Simulation summary

crystal; system; theory; remark; result
clean (110) surface of tungsten; "reaction Mo(CO)6 → Mo(CO)5* + CO* at a full inhibitor layer of benzotriazole (bound by benzotriazole → C6H5N3*; 2.0 per nm²), 1.48 nm² surface unit cell, gas-phase pressure of 10 Pa"; transition-state theory on optB88-vdW//r2SCAN+rVV10; "not checked against measurements; from a constrained structure, not a true saddle; with estimated vibrations"; "log10 k_r (reverse reaction, k_r in s⁻¹) at 250 °C 4.7; log10 of the one-way (forward) rate per site in s⁻¹ at 250 °C, with no reverse reaction 4.1"
amorphous SiO2 with 4.1 OH per 100 Å² of surface; reaction O-H* + InCp → O-In* + CpH (InCp = (cyclopentadienyl)indium), 1.45 nm² surface unit cell, gas-phase pressure of 10 Pa; transition-state theory on HSE06-D3(BJ)//r2SCAN+rVV10; "r2SCAN+rVV10 missed its lab check on sticking probabilities; one patch of a glass that a learned potential made; the slab has a lower form"; "log10 k_r (reverse reaction, k_r in s⁻¹) at 250 °C 7.1; log10 of the reactive sticking probability at 250 °C -2.3"
amorphous HfO2 with 6.7 OH per nm²; "reaction O-H* + HfCp(NMe2)3 → O-Hf(C5H5)(NMe2)2* + HNMe2 (HfCp(NMe2)3 = (cyclopentadienyl)tris(dimethylamido)hafnium) at a full inhibitor layer of acetic acid (bound by AcOH + OH* → C2H3O2* + H2O; 6.7 per nm²), less one molecule per cell,, 1.19 nm² cell, gas at 10 Pa"; transition-state theory on ωB97M-V//r2SCAN+rVV10; "not checked against measurements; a surface atom is drawn up, over an unknown barrier; from a constrained structure, not a true saddle; one patch of a glass that a learned potential made; other bonds change too; the top may be a constrained point on the way into the layer; with estimated vibrations"; log10 k_r (reverse reaction, k_r in s⁻¹) at 250 °C -10.0
clean (110) surface of molybdenum; "reaction C5H9O* → C4H9* + CO* at a full inhibitor layer of pivalic acid (bound by tBuCOOH → C5H9O* + O* + ½ H2; 2.6 per nm²), lateral cell area: 1.54 nm²"; transition-state theory on optB88-vdW//r2SCAN+rVV10; "r2SCAN+rVV10 missed its lab check on layers' densities and losses; the products may lie far above their lowest places"; log10 k_r (reverse reaction, k_r in s⁻¹) at 250 °C 12.8
bare Ru(0001); "reaction Ru(cymene)(chd) → C16H21Ru* + H* (by C-H scission; Ru(cymene)(chd) = (1,3-cyclohexadiene)(p-cymene)ruthenium) at a full inhibitor layer of aniline (bound by aniline → C6H6N* + ½ H2; 1.9 per nm²), less one molecule per cell,, 1.57 nm² cell, gas at 10 Pa"; transition-state theory on rev-vdW-DF2//r2SCAN+rVV10; "not checked against measurements; a higher saddle may lie on the way; with estimated vibrations"; "log10 k_r (reverse reaction, k_r in s⁻¹) at 250 °C 11.4; log10 of the reactive sticking probability at 250 °C 0.0"
bare TiN(100) surface; "reaction Mo(PhEt)2 → C16H19Mo* + H* (by C-H scission, on the surface's metal atoms; Mo(PhEt)2 = bis(ethylbenzene)molybdenum), 1.16 nm² surface unit cell, gas-phase pressure of 10 Pa"; transition-state theory on rev-vdW-DF2//r2SCAN+rVV10; "this method missed its lab check on sticking probabilities; a structure isn't fully relaxed; crowded by its periodic images"; "log10 k_r (reverse reaction, k_r in s⁻¹) at 250 °C 11.6; log10 of the reactive sticking probability at 250 °C -6.9"
amorphous Al2O3 with 7.2 OH per 100 Å² of surface; "reaction [C2H5O]* + MoOCl4 → Cl* + [C2H5O]MoOCl3 at a full inhibitor layer of ethanol (bound by EtOH + OH* → C2H5O* + H2O; 5.4 per nm²), less one molecule per cell,, 1.11 nm² surface unit cell, gas-phase pressure of 10 Pa"; transition-state theory on r2SCAN+rVV10; "not checked against measurements; an unconfirmed saddle; in the adsorbed product the ligand only bridges to the surface; one patch of a glass that a learned potential made; the slab has a lower form; with estimated vibrations"; log10 k_r (reverse reaction, k_r in s⁻¹) at 400 °C 10.9
clean (111) surface of copper; "reaction HfCp(NMe2)3 → C11H22HfN3* + H* (by C-H scission; HfCp(NMe2)3 = (cyclopentadienyl)tris(dimethylamido)hafnium) at a full inhibitor layer of hexafluoroacetylacetone (enol) (bound by Hhfac → C5HO2F6* + ½ H2; 2.7 per nm²), less one molecule per cell,, 1.48 nm² surface unit cell, gas-phase pressure of 10 Pa"; transition-state theory on optB88-vdW//r2SCAN+rVV10; "not checked against measurements; a product has no bond to the surface, and might desorb; an unconfirmed saddle; the inhibitors move aside, over an unknown barrier; with estimated vibrations"; log10 k_r (reverse reaction, k_r in s⁻¹) at 250 °C 9.1